Within r2SCAN+rVV10, Tl4SiS4 (I-4) is found to have a magnetic moment per atom of 0.00 Bohr magnetons per atom. orthorhombic Ba(SeH)2 (Pnma, No. 62) was studied in r2SCAN+rVV10, where its magnetic moment per atom equals 0.00 Bohr magnetons per atom. Within r²SCAN, orthorhombic BaGaSbO (Pmn2_1, No. 31) is found to have a magnetic moment per atom of 0.00 Bohr magnetons per atom. hexagonal CsSnSb (P6_3mc, No. 186) was studied in r2SCAN+rVV10, where its magnetic moment per atom equals 0.00 Bohr magnetons per atom.